monoclinic Hf3TiS8 [No. 10], +0.75% biaxial strain in the (001) plane by PBE+D3(BJ) => directionally averaged hole effective mass (harmonic mean) 0.594 m_e, E_strain 1.105 meV per atom, mean in-plane normal stress in the tension-positive convention 1.258 GPa
SnSSe, nanosheet by r2SCAN meta-GGA => valence band maximum below the vacuum level 6.51 eV
HfZr5N6 [Pmmm], +5.4% shear strain between [010] and [100] by DFT (PBE) => DOS near EF (about ±0.4 eV) 0.304 states/eV per atom
Cd6S3Se2Te [P31m], -3% uniaxial strain along [1-100] by DFT (PBE) => V/N 28.6 A^3/atom